compound & space group & case & functional & remark & result \\
\hline
tantalum-doped R3m InGaZnO$_{4}$ with a dopant concentration of 1.4×10²¹ cm⁻³ (11.1% of the indium sites) & - & non-SOC calculation, crystal with distinct Ga and Zn layers, ordered array of charge-neutral dopants, undoped lattice constants from r2SCAN & r2SCAN & not checked against measurements; its carriers are neither clearly free nor bound & avg. energy of the Ta d level in the CB (vs. VBM) 3.68 eV; onset of the Ta d band within the conduction band, measured from the valence band top 3.37 eV; upper edge of the Ta d level in the conduction band relative to the VBM 4.20 eV; Ta d-level occupancy (level in the CB) 0.0 %; Ta character of the Ta d level in the conduction band 59 % \\
the reaction Ni(tmeda)Cl2* → NiCl2* + tmeda* on Ni/Si-terminated NiSi(111) & - & tmeda: tetramethylethylenediamine & harmonic transition-state theory on r²SCAN+rVV10//rev-vdW-DF2 & the same calculation in rev-vdW-DF2 missed its lab check on barriers; may be bound too weakly, as this method favours another spin; the path may rise further; it probably has a faster way to split; only an estimate, as no saddle converged & log10 k$_{fwd}$ (s⁻¹) at 200 °C 7.9; log10 k$_{fwd}$ (s⁻¹) at 300 °C 8.7; log10 k$_{fwd}$ (s⁻¹) at 400 °C 9.2; log10(k$_{rev}$/s⁻¹) at 300 °C, per site at unit coverages -2.7; log10 of the fraction of gas-phase collisions with the surface that lead to reaction at 300 °C 0.0 \\
initially bare Cu(110), after adsorbing 11.2 H per nm² & - & removal of one surface atom as Cu(g), 0.72 nm² cell & rev-vdW-DF2//r²SCAN+rVV10 & not checked against measurements; an upper bound & lowest-energy removal cost among the sites examined, any ligands taken off the surface 4.02 eV \\
1,3-CHD* → cyclo[CH$_{2}$CHCHCHCHCH]* + H* on the Mo(321) surface & - & chd: 1,3-cyclohexadiene & harmonic transition-state theory on rev-vdW-DF2 & this method missed its lab check on barriers & log10 k$_{fwd}$ (s⁻¹) at 200 °C 8.8; log10 k$_{fwd}$ (s⁻¹) at 300 °C 9.4; log10 k$_{fwd}$ (s⁻¹) at 400 °C 9.9; log10(k$_{rev}$/s⁻¹) at 300 °C, per site at unit coverages 4.1; log10 of the fraction of gas-phase collisions with the surface that lead to reaction at 300 °C 0.0 \\
low-density amorphous InGaZnO$_{4}$ (5.24 g/cm³) & - & Zn atom (bonded to 4 O; 3.94 Å from the defect) at interstitial H (charge -1; as a hydroxyl; nearest metals Zn at 2.5 Å, Ga at 2.7 Å, In at 2.9 Å, Ga at 3.3 Å and Ga at 3.6 Å) & LAK on r²SCAN geometries & such values missed their lab check; a learned potential made the glass; metals trap two of the electrons, and in HSE06 such forms are almost never as stable as charge +1; includes a lasting rearrangement of the glass & C_Q(⁶⁷Zn) 45.3 MHz \\
amorphous Si$_{3}$N$_{4}$ with 4.3×10¹⁴ cm⁻² NH$_{2}$ and 4.3×10¹⁴ cm⁻² NH & - & reaction N-H* + Ru(tmm)(CO)3 → N-Ru(CO)3(tmm·H)* (Ru(tmm)(CO)3 = tricarbonyl(trimethylenemethane)ruthenium) at a full inhibitor layer of 2,2,6,6-tetramethyl-3,5-heptanedione (enol) (bound by Hthd + NH2* → C11H19O2* + NH3; 1.7 per nm²), less one molecule per cell,, cell footprint 1.16 nm², gas pressure set to 10 Pa & transition-state theory on rev-vdW-DF2//r²SCAN+rVV10 & not checked against measurements; from a constrained structure, not a true saddle; its edge-sharing tetrahedra may be unusually reactive; one patch of a glass that a learned potential made; the product can fall back, so it assumes a further step that takes 1 s; the reference layer relaxed to a lower form; the slab has a lower form; the true top may be higher; with estimated vibrations & base-10 logarithm of the per-site net rate in s⁻¹ at 150 °C, assuming no competing reactions -14.2; base-10 logarithm of the per-site net rate in s⁻¹ at 250 °C, assuming no competing reactions -14.1; base-10 logarithm of the per-site net rate in s⁻¹ at 350 °C, assuming no competing reactions -14.0 \\
amorphous SiO$_{2}$ with a surface OH density of 4.1 nm⁻² & - & N atom (in a molecule with no bond to the surface; bonded to H and 2 C) of intact adsorbed imidazole, adsorption density 0.69 nm⁻² & HSE06 ΔSCF on r²SCAN+rVV10 geometries & its lab check passed, but had no case like this; one small patch, and a learned potential made the glass; the surface is metastable, as it has a lower form & N 1s binding energy (referenced to the vacuum level of the adsorbate-free surface, calibrated to one measured line) 406.51 eV \\
layer of Br adatoms on the Si-terminated (110) surface of Mo$_{5}$Si$_{3}$ & - & A = 1.01 nm² & RPBE//rev-vdW-DF2 & not checked against measurements; the surface itself rearranges; at best metastable in rev-vdW-DF2 & integral formation energy per adsorbate at 10.9 nm⁻², referred to gaseous Br$_{2}$ -0.50 eV \\
one V atom on suspended single-layer 1H-WS$_{2}$ containing one W vacancy & - & - & rev-vdW-DF2 on r²SCAN+rVV10 geometries & the same calculation in r2SCAN+rVV10 missed its lab check & −ΔE$_{ads}$ at the most stable site, relative to the free atom 12.08 eV; energy of the transition state for crossing the sheet, with the free atom as zero -5.86 eV; energy change from an adatom on the pristine sheet to the most stable site -9.88 eV; saddle-point energy for permeation through the sheet, relative to an adatom on the pristine sheet -3.65 eV \\
gaseous GeH3I & - & name: iodogermane & ωB97M-V without VV10//ωB97X-D3(BJ) & - & molecular dipole moment 1.67 D \\
gas-phase dissociative ionization e⁻ + Ir(EtCp) → Ir + EtCp⁺ + 2 e⁻ & - & - & r²SCAN-D4//ωB97X-D3(BJ) & not checked against measurements; includes a large, rough spin-orbit shift; a ground state's spin is unsure & 0 K thermochemical threshold energy 10.83 eV \\
nitrogen incorporated in place of oxygen in an amorphous oxide of In, Ga and Zn in the atomic ratio 4:1:1 & - & first coordination shell of the O site before defect formation: Ga 2.00 Å, Zn 2.07 Å, In 2.27 Å, In 2.30 Å & HSE06 (relaxed in HSE06) & a learned potential made the glass; not checked against measurements, and a related check on crystals missed; one site in one model & energy of the oxygen vacancy filling reaction with half a molecule of N$_{2}$ (defect charge +2 unfilled and -1 filled, Fermi level at the conduction band minimum, negative if favoured) 2.27 eV \\
HfNiSi & Pnma & at the r2SCAN equilibrium geometry, lattice constants ordered b < a < c & r2SCAN & - & Sharvin conductance per unit area through the (001) plane 0.0632 ×10¹⁵ S/m²; Sharvin conductance per unit area through the (100) plane 0.0556 ×10¹⁵ S/m²; Sharvin conductance per unit area through the (010) plane 0.0745 ×10¹⁵ S/m²; Sharvin conductance per unit area through the (110) plane 0.0717 ×10¹⁵ S/m²; Sharvin conductance per unit area through the (101) plane 0.0630 ×10¹⁵ S/m²; Sharvin conductance per unit area through the (011) plane 0.0727 ×10¹⁵ S/m² \\
aqueous [WOCl(OH)$_{2}$(H$_{2}$O)$_{2}$] complex & - & distorted O$_{h}$, 2S+1 = 2 & ωB97M-V/SMD//B3LYP-D4 with no outer waters & - & WBI(W–Cl) 0.58; WBI for the terminal W–oxo bond 1.80; smallest W–O(hydroxide) Wiberg bond index (WBI) 0.74; largest W–O(hydroxo) Wiberg bond index 0.79; minimum W–water Wiberg bond order 0.20; highest WBI among the W–H2O bonds 0.32 \\
Si dangling bond backed by two C and one N near the nitrided SiO2/4H-SiC(11-20) interface & - & 0.6 Å into the 4H-SiC from interface 2, total charge 0, reaction: Si-H + HF → Si-F + H2 & r²SCAN+rVV10 + transition-state theory with a kT/h prefactor & one path at one site in one model; not checked against measurements & log10(k$_{f}$/s⁻¹) with zero-point energy correction at 125 °C -2.3; log10(k$_{f}$/s⁻¹) with zero-point energy correction at 400 °C 4.1; base-10 logarithm of the reverse rate constant (s⁻¹) including zero-point energy at 125 °C -11.6; base-10 logarithm of the reverse rate constant (s⁻¹) including zero-point energy at 400 °C -1.4 \\
cyclo[C(CCH)CHCH(O)CHCH]* → cyclo[C(CC)CHCH(O)CHCH]* + H* on Ru(10$\bar{1}$1) & - & - & RPBE//rev-vdW-DF2 & not checked against measurements & reaction energy with each species adsorbed separately -0.01 eV \\